| Formula | Case | Theory | Remark | Transition level below conduction band (+1/0) [eV] | Transition level below conduction band (0/-1) [eV] | Transition level above valence band (+1/0) [eV] | Transition level above valence band (0/-1) [eV] |
|---|---|---|---|---|---|---|---|
| amorphous indium zinc oxide (5:1 In:Zn) with one O replaced by N | at an O site originally bonded to In at 2.04 Å, In at 2.07 Å, In at 2.11 Å | HISS | a learned potential made the glass; not checked against measurements, and a related check on crystals missed; a single hole may be bound too weakly; one site in one model | 0.46 | 0.04 | 2.29 | 2.71 |